Simulation summary

crystal & system & method & remark & result \\
\hline
amorphous Al2O3 with 7.2 OH/nm² & reaction SiMe2Cl2 → SiMe2Cl* + Cl* (with one of the surface's OH pulled off it and onto the Si in the product's settled form, so that the unit has no bond to the surface; SiMe2Cl2 = dichlorodimethylsilane), lateral cell area: 1.11 nm² & optB88-vdW//r2SCAN+rVV10 & r2SCAN+rVV10 missed its lab check on barriers; a lower path may exist; one patch of a glass that a learned potential made; the slab has a lower form & activation barrier from the adsorbed state 1.22 eV; E_TS − E(separated reactants) 0.23 eV \\
TiN(111) with 1 ML of O in the next N positions and H on 1/3 of the O, holding the O-MoF5* left by O-H* + MoF6 → O-MoF5* + HF & reaction MoF5* + H2 → MoHF4* + HF, lateral cell area: 0.93 nm² & rev-vdW-DF2//r2SCAN+rVV10 & not checked against measurements & activation barrier from the adsorbed state 1.54 eV; E_TS − E(separated reactants) 1.43 eV; ΔE_rxn (separated reactants → adsorbed products) 1.02 eV; energy of the separated products relative to the separated reactants 1.11 eV; energy cost of desorbing the volatile by-product 0.09 eV \\
amorphous Si3N4 with 4.3 NH2 and 4.3 NH per nm², carrying the product of N-H* + Ru(acac)3 → N-Ru(acac)2* + Hacac & reaction Ru(acac)2* + H2 → RuH(acac)* + Hacac, lateral cell area: 2.33 nm² & r2SCAN+rVV10 & not checked against measurements; a higher saddle may lie on the way; an approximate top, which may be no true saddle; its edge-sharing tetrahedra may be unusually reactive; one patch of a glass that a learned potential made; the slab has a lower form & activation barrier from the adsorbed state 1.21 eV; E_TS − E(separated reactants) 1.11 eV \\
methylated amorphous SiO2 (a model of SiOCH), with 2.8 Si-CH3 and 1.4 OH per nm², carrying the product of O-H* + Mo(PhEt)2 → O-Mo(PhEt)(PhEt·H)* & reaction Mo(PhEt)(PhEt·H)* + H2 → MoH(PhEt)* + PhEt·H2, lateral cell area: 1.45 nm² & HSE06-D3(BJ)//r2SCAN+rVV10 & not checked against measurements; a lower path may exist; one patch of a glass that a learned potential made; the precursor's own reaction is doubtful; the slab may have a lower form & activation barrier from the adsorbed state 0.96 eV; E_TS − E(separated reactants) 0.87 eV \\
Si0.5Ge0.5(100)-(2×1) slab with one H adsorbed on each atom of the surface dimers & reaction Ge-H* + GeCl4 → Ge-Cl* + GeHCl3, lateral cell area: 1.22 nm² & optB88-vdW//r2SCAN+rVV10 & r2SCAN+rVV10 missed its lab check on barriers; a lower path may exist; one random arrangement of the alloy & activation barrier from the adsorbed state 0.95 eV; E_TS − E(separated reactants) 0.49 eV \\
bare Ru(0001) surface & reaction C2H5S* → C2H5* + S* at a full inhibitor layer of diethyl sulfide (bound by Et2S → C2H5S* + C2H5*; 2.5 per nm²), lateral cell area: 1.57 nm² & rev-vdW-DF2//r2SCAN+rVV10 & r2SCAN+rVV10 missed its lab check on layers' densities and losses & activation barrier 0.53 eV \\
bare Cu(111) surface & reaction Ru(acac)3 → C15H20O6Ru* + H* (by C-H scission; Ru(acac)3 = tris(acetylacetonato)ruthenium), lateral cell area: 1.48 nm² & optB88-vdW//r2SCAN+rVV10 & r2SCAN+rVV10 missed its lab check on barriers; a lower, reacted state exists & activation barrier from the adsorbed state 0.93 eV \\
bare Mo(110) surface & reaction MoO2Cl2 → MoO2Cl2* (between the inhibitors) at a full inhibitor layer of butanethiol (bound by BuSH → C4H9S* + ½ H2; 5.9 per nm²), less one molecule per cell,, lateral cell area: 1.54 nm² & r2SCAN+rVV10 & not checked against measurements; the adsorbed precursor is ionized, so this holds only at about one per cell; the top may be a constrained point on the way into the layer & activation barrier from the adsorbed state 0.44 eV \\
m-ZrO2(-111) hydroxylated with 4.5 bridging OH nm⁻² & reaction Ru(acac)2(CO)2 → Ru(acac)(CO)2* + acac* (Ru(acac)2(CO)2 = bis(acetylacetonato)dicarbonylruthenium), lateral cell area: 1.33 nm² & r2SCAN+rVV10 & this method missed its lab check on barriers; a higher saddle may lie on the way; crowded by its periodic images; includes a rearrangement of the surface; the adsorbed molecule has a nearly broken bond & activation barrier from the adsorbed state 1.43 eV \\
amorphous HfO2 with an OH density of 6.7 per nm², holding the product of O-H* + MoO2Br2 → O-MoO2Br* + HBr & reaction MoO2Br* + H2 → MoHO2* + HBr, lateral cell area: 1.19 nm² & ωB97M-V//r2SCAN+rVV10 & not checked against measurements; one patch of a glass that a learned potential made & activation barrier from the adsorbed state 1.47 eV; E_TS − E(separated reactants) 1.31 eV; ΔE_rxn (separated reactants → adsorbed products) 1.26 eV; energy of the separated products relative to the separated reactants 1.33 eV; energy cost of desorbing the volatile by-product 0.06 eV \\
amorphous WO3 with 4.1 OH per nm² (a model of tungsten's native oxide), carrying the product of O-H* + Mo(cht)(CO)3 → O-Mo(CO)3(cht·H)* & reaction Mo(CO)3(cht·H)* + H2 → MoH(CO)3(cht·H)* + H* (with that H on an atom that held the fragment), lateral cell area: 1.46 nm² & optB88-vdW//r2SCAN+rVV10 & not checked against measurements; a lower path may exist; an unconfirmed saddle; one patch of a glass that a learned potential made; the precursor's own reaction is doubtful & activation barrier from the adsorbed state 1.14 eV; E_TS − E(separated reactants) 1.00 eV \\
hydroxylated wz-ZnO(0001) slab with a bridging OH surface density of 5.6 nm⁻² & reaction O-H* + Ru(EtCp)2 → O-Ru(EtCp)* + EtCpH (Ru(EtCp)2 = bis(ethylcyclopentadienyl)ruthenium), lateral cell area: 1.08 nm² & HSE06-D3(BJ)//r2SCAN+rVV10 & r2SCAN+rVV10 missed its lab check on barriers; a higher saddle may lie on the way; the polar slab has an unscreened field & activation barrier from the adsorbed state 2.14 eV; E_TS − E(separated reactants) 0.97 eV \\
Cu2O(100) with 5.6 bridging OH per nm² (a model of copper's native oxide) & reaction Si(nPr)(OMe)3 → Si(nPr)(OMe)2* + OMe* (with one of the surface's OH pulled off it and onto the Si in the product's settled form, so that the unit has no bond to the surface; Si(nPr)(OMe)3 = trimethoxy(propyl)silane), 1.43 nm² cell & rev-vdW-DF2//r2SCAN+rVV10 & r2SCAN+rVV10 missed its lab check on barriers; a lower path may exist & activation barrier from the adsorbed state 1.18 eV; E_TS − E(separated reactants) 0.26 eV \\
wurtzite CoO(0001) with 5.7 bridging OH per nm² (a model of cobalt's native oxide) & reaction O-H* + Mo(NtBu)2(NMe2)2 → O-Mo(NtBu)(NHtBu)(NMe2)2* (Mo(NtBu)2(NMe2)2 = bis(tert-butylimido)bis(dimethylamido)molybdenum), 1.40 nm² cell & r2SCAN+rVV10 & this method missed its lab check on barriers & activation barrier from the adsorbed state 0.41 eV; E_TS − E(separated reactants) -1.52 eV \\
bare Pt(111) surface & reaction C6H9* + H2O → hexyne + OH* at a full inhibitor layer of 3-hexyne (bound by hexyne → C6H9* + ½ H2; 3.0 per nm²), lateral cell area: 1.67 nm² & r2SCAN+rVV10 & this method missed its lab check on layers' densities and losses & activation barrier from the adsorbed state 1.73 eV; E_TS − E(separated reactants) 1.43 eV; ΔE_rxn (separated reactants → adsorbed products) 0.46 eV; energy of the separated products relative to the separated reactants 2.62 eV; energy cost of desorbing the volatile by-product 2.16 eV \\
disordered RuO2 layer on Ru(0001), with 3.8 OH per nm² (a model of ruthenium's native oxide) & reaction RuCpEt(CO)2 → RuC7H5O2* + C2H5* (RuCpEt(CO)2 = dicarbonyl(cyclopentadienyl)(ethyl)ruthenium), 1.57 nm² cell & rev-vdW-DF2//r2SCAN+rVV10 & r2SCAN+rVV10 missed its lab check on barriers; its electronic state is in doubt; one patch of a glass that a learned potential made & activation barrier from the adsorbed state 1.27 eV; E_TS − E(separated reactants) 0.45 eV \\
bare Rh(111) surface & reaction MoOCl4 → MoCl4* + O*, lateral cell area: 0.99 nm² & optB88-vdW//r2SCAN+rVV10 & r2SCAN+rVV10 missed its lab check on barriers; a lower path may exist; a lower, reacted state exists; its electronic state is in doubt; r2SCAN+rVV10's magnetism here may be an artefact & activation barrier from the adsorbed state 0.87 eV \\
Cl-passivated Si(100)-2×1 with each dimer atom bonded to one Cl & reaction Hf(NEtMe)4 → Hf(NEtMe)3* + NEtMe* (opening one of the surface's Si-Si bonds; Hf(NEtMe)4 = tetrakis(ethylmethylamido)hafnium), lateral cell area: 1.18 nm² & optB88-vdW//r2SCAN+rVV10 & r2SCAN+rVV10 missed its lab check on barriers; a higher saddle may lie on the way; a lower path may exist; an electron probably moves on adsorption; crowded by its periodic images & activation barrier from the adsorbed state 3.14 eV \\
OH-terminated amorphous Ta2O5 (4.7 OH per nm²) carrying O-Ru(C5H5)(CO)2* formed via O-H* + RuCpEt(CO)2 → O-Ru(C5H5)(CO)2* + C2H6 & reaction Ru(C5H5)(CO)2* + H2 → RuH(C5H5)(CO)2* + H* (with that H on an atom that held the fragment, and then RuC7H6O2 leaves to the gas), lateral cell area: 1.27 nm² & HSE06-D3(BJ)//r2SCAN+rVV10 & not checked against measurements; one patch of a glass that a learned potential made; the slab has a lower form & activation barrier from the adsorbed state 1.30 eV; E_TS − E(separated reactants) 1.20 eV; ΔE_rxn (separated reactants → adsorbed products) -0.68 eV; energy of the separated products relative to the separated reactants 0.52 eV; energy cost of desorbing the volatile by-product 1.20 eV \\